{"compound": "NaRhSe2", "space_group": "R-3m", "method": "r2SCAN", "mass density [g/cm³]": 5.789, "mean distance to the closest neighbouring atom [angstrom]": 2.635, "a-axis length [angstrom]": 3.778, "lattice parameter c [angstrom]": 19.76, "average of the 3 shortest interatomic distances from the Se site [angstrom]": 2.520}
{"compound": "TiHfZr2", "space_group": "Cmmm", "method": "PBEsol", "mass density [g/cm³]": 8.182, "mean distance to the closest neighbouring atom [angstrom]": 3.080, "a-axis length [angstrom]": 6.174, "unit cell dimension b [angstrom]": 8.677, "lattice parameter c [angstrom]": 3.097, "average of the 12 shortest interatomic distances from the Ti site [angstrom]": 3.084}